Simulation summary

r2SCAN gives Ba on the Hf site (Ba(Hf)) in orthorhombic HfO2 in Pca21 a Bader charge of the Ba atom (defect charge 0) of 1.58 e and a Bader charge of the Ba atom (defect charge -2) of 1.52 e. r2SCAN predicts that Ba on the Ge site (Ba(Ge)) in tetragonal ordered Ge0.25Si0.75 in P-4m2 (ordered phase of the alloy) (remark: may be far off, from a poor partition) has a Bader charge of the Ba atom (defect charge 0) of 1.20 e and a Bader charge of the Ba atom (defect charge -1) of 1.21 e.